Calculated properties

Calculations on orthorhombic Zr2TiSnO8 [#51] with rigid-ion Morse (force field) (remark: doubtful: the cell and its end members may not have kept one structure) yield a ΔH_mix relative to ZrTiO4 (Pmma) and ZrSnO4 (Pmma) of -7.028 meV per atom.